Computed values

cubic cesium hexafluoroaluminate, neutral Cs vacancy (6-fold site), 40 atoms per supercell; r2SCAN+D4 (remark: doubtful: the cells may differ in a second way, such as a distortion that only some of them made, so their differences needn't come from the stated change); calculated width of the largest electronic gap close to E_F: 7.357 eV
orthorhombic ordered Mg0.875Zn0.125O in #65, N-for-O substitution (site 2 of 4), 1 of 16 replaced; HSE06; calculated width of the largest electronic gap close to E_F: 3.692 eV; calculated energy separation between the highest filled and lowest empty states: 1.538 eV; net spin magnetic moment per cell: 1 μ_B; maximum atom-resolved spin moment: 0.392 μ_B